{"compound": "BeHg3Mg3S7", "space_group": "No. 160", "system": "+1.5% biaxial strain in the (0001) plane, other dimensions held", "method": "LDA", "mean distance to the nearest neighbour [Å]": 2.396, "shortest distance from S to its first shell of neighbours [Å]": 2.063, "longest distance from S to its first shell of neighbours [Å]": 2.523}
{"compound": "NaCl-type CHf", "system": "-0.5% biaxial strain in the (001) plane", "experiment": "unstrained CHf (rocksalt, Fm-3m): density = 12.3 g/cm³ (298 K)", "method": "PBEsol", "density [g/cm³]": 13.06, "mean distance to the nearest neighbour [Å]": 2.291, "shortest distance from Hf to its first shell of neighbours [Å]": 2.291, "longest distance from Hf to its first shell of neighbours [Å]": 2.307, "strain normal to the (001) plane [%]": 0.198}